[DFT (PBEsol)] BaCaCoN2 (space group C2/m), substitutional S on the N site (5-fold site), dopant: S, 8.33%: unit cell dimension a = 12.10 Å, unit-cell parameter b = 4.984 Å, unit cell dimension c = 8.252 Å, average distance from the dopant site to its 2 nearest neighbors = 2.173 Å, atomic volume change ΔΩ/Ω_0 = 2.876 %
[r2SCAN meta-GGA] La5GeSe4 (space group I4/m): unit cell dimension a = 9.734 Å, unit cell dimension c = 6.140 Å
[r2SCAN meta-GGA] CdZn2S2Te (space group Imm2), Br substituting for Te, 1 in 5: unit cell dimension a = 3.945 Å, unit-cell parameter b = 12.45 Å, unit cell dimension c = 5.810 Å, average distance from the dopant site to its 4 nearest neighbors = 2.815 Å, atomic volume change ΔΩ/Ω_0 = -1.044 %
[r2SCAN meta-GGA] chalcopyrite CuInSe2, substitutional Hg on the Cu site, 1 out of 8: unit cell dimension a = 5.866 Å, unit cell dimension c = 11.80 Å, average distance from the dopant site to its 4 nearest neighbors = 2.696 Å, atomic volume change ΔΩ/Ω_0 = 3.237 %
[DFT (PBEsol)] Zr2VFe3 (space group P6_3/mmc), substitutional Ta on the vanadium site, 1 out of 6: unit cell dimension a = 5.034 Å, unit cell dimension c = 7.782 Å, average distance from the dopant site to its 6 nearest neighbors = 2.517 Å, atomic volume change ΔΩ/Ω_0 = 1.128 %
[r2SCAN meta-GGA] SrMg6Zn4 (space group P-6m2), substitutional Al on the Mg site (12-fold site), 1 out of 18: unit cell dimension a = 7.697 Å, unit cell dimension c = 4.484 Å, average distance from the dopant site to its 12 nearest neighbors = 3.056 Å, atomic volume change ΔΩ/Ω_0 = -1.188 %
[r2SCAN meta-GGA] InAl4AsSb4 (space group R3m): unit cell dimension a = 4.351 Å, unit cell dimension c = 53.40 Å
[r2SCAN meta-GGA] Hf2Ta3V2C7 (space group R3m): unit cell dimension a = 3.149 Å, unit cell dimension c = 53.16 Å
[r2SCAN meta-GGA] CoPtCu2 (space group P4mm): unit cell dimension a = 2.677 Å, unit cell dimension c = 6.941 Å
[HSE06 hybrid DFT] K3NaMo2O8 (space group P-3m1): unit cell dimension a = 6.081 Å, unit cell dimension c = 7.671 Å
[HSE06 hybrid DFT] zircon-type LuVO4 (space group I41/amd), Na substituting for V, 1 in 6: unit cell dimension a = 7.141 Å, unit cell dimension c = 6.261 Å, average distance from the dopant site to its 4 nearest neighbors = 2.095 Å, atomic volume change ΔΩ/Ω_0 = 3.846 %
[DFT (PBEsol)] KNaGe2As2, (11-20) film, about 8 Å thick: unit cell dimension a = 6.611 Å, unit-cell parameter b = 11.88 Å, mean nearest-neighbour distance = 2.634 Å, distance between the outermost atomic planes = 7.108 Å
[r2SCAN meta-GGA] LaPd6Si4 (space group P-6m2), substitutional Sn on the Si site (9-fold site), 1 out of 12: unit cell dimension a = 7.129 Å, unit cell dimension c = 4.028 Å, average distance from the dopant site to its 9 nearest neighbors = 2.682 Å, atomic volume change ΔΩ/Ω_0 = 2.254 %
[r2SCAN meta-GGA] Co3Cu3Al8 (space group P-1): unit cell dimension a = 4.048 Å, unit-cell parameter b = 6.388 Å, unit cell dimension c = 8.126 Å
[r2SCAN meta-GGA] Y2RuNi (space group Fm-3m): unit cell dimension a = 6.767 Å, mass per unit volume = 7.237 g/cm³, mean nearest-neighbour distance = 2.930 Å, smallest interatomic separation = 2.930 Å
[r2SCAN meta-GGA] AgAl (space group P3m1): unit cell dimension a = 2.929 Å, unit cell dimension c = 13.35 Å
[r2SCAN meta-GGA] HgZnTe2 (space group P2): unit cell dimension a = 6.363 Å, unit-cell parameter b = 6.347 Å, unit cell dimension c = 9.962 Å
[r2SCAN meta-GGA] BaTe (space group Pm-3m), substitutional Br on the Te site, 1 out of 16: unit cell dimension a = 4.230 Å, average distance from the dopant site to its 8 nearest neighbors = 3.726 Å, atomic volume change ΔΩ/Ω_0 = -0.862 %
[r2SCAN meta-GGA] SnGe (space group R3m), substitutional Sb on the Sn site (site 1 of 4), 1 out of 16: unit cell dimension a = 4.349 Å, unit cell dimension c = 42.62 Å, average distance from the dopant site to its 4 nearest neighbors = 2.761 Å, atomic volume change ΔΩ/Ω_0 = 1.012 %
[r2SCAN meta-GGA] Y3Ir2NiAl3 (space group P31m): unit cell dimension a = 6.874 Å, unit cell dimension c = 4.087 Å
[r2SCAN meta-GGA] C15 TiCo2, substitutional Ge on the Co site, 1 out of 16: unit cell dimension a = 6.609 Å, average distance from the dopant site to its 6 nearest neighbors = 2.356 Å, atomic volume change ΔΩ/Ω_0 = 1.393 %
[HSE06 hybrid DFT] Sc2S3 (space group R-3c), substitutional Co on the Sc site, 1 out of 16: unit cell dimension a = 6.411 Å, unit cell dimension c = 17.42 Å, average distance from the dopant site to its 6 nearest neighbors = 2.380 Å, atomic volume change ΔΩ/Ω_0 = -2.083 %
[r2SCAN meta-GGA] Ta2Mo3CrC6 (space group P3m1): unit cell dimension a = 2.929 Å, unit cell dimension c = 16.78 Å
[r2SCAN meta-GGA] TiNbGaAl (space group Pmmm): unit cell dimension a = 3.906 Å, unit-cell parameter b = 4.009 Å, unit cell dimension c = 4.088 Å
[r2SCAN meta-GGA] ZrSc15Pt8Zn4 (space group R3m): unit cell dimension a = 9.236 Å, unit cell dimension c = 22.44 Å
[r2SCAN meta-GGA] Hf2Pt3Ni3 (space group Pmmm): unit cell dimension a = 3.851 Å, unit-cell parameter b = 3.894 Å, unit cell dimension c = 7.676 Å, mass per unit volume = 16.14 g/cm³, mean nearest-neighbour distance = 2.689 Å, mean separation ⟨d⟩ between hafnium and its 12 closest neighbors = 2.730 Å
[r2SCAN meta-GGA] Sc4RhPd2Ga (space group R-3m), substitutional Al on the Ga site, 1 out of 4: unit cell dimension a = 4.657 Å, unit cell dimension c = 22.83 Å, average distance from the dopant site to its 14 nearest neighbors = 3.038 Å, atomic volume change ΔΩ/Ω_0 = 0.297 %
[r2SCAN meta-GGA] InGaPSb (space group P3m1): unit cell dimension a = 4.241 Å, unit cell dimension c = 6.991 Å
[DFT (PBEsol)] CaAg2In2 (space group Fmmm), substitutional Na on the Ca site, 1 out of 6: unit cell dimension a = 6.070 Å, unit-cell parameter b = 6.106 Å, unit cell dimension c = 25.10 Å, average distance from the dopant site to its 16 nearest neighbors = 3.580 Å, atomic volume change ΔΩ/Ω_0 = 0.093 %
[r2SCAN meta-GGA] ZrTiPd2Cu2In2 (space group P-4m2), Ge substituting for In (14-fold site), 1 in 8: unit cell dimension a = 4.473 Å, unit cell dimension c = 6.502 Å, average distance from the dopant site to its 14 nearest neighbors = 2.932 Å, atomic volume change ΔΩ/Ω_0 = -0.981 %
[r2SCAN meta-GGA] ScAlN2 (space group P2/m): unit cell dimension a = 5.261 Å, unit-cell parameter b = 3.033 Å, unit cell dimension c = 7.435 Å
[r2SCAN meta-GGA] Al2PAs (space group R3m): unit cell dimension a = 3.941 Å, unit cell dimension c = 77.24 Å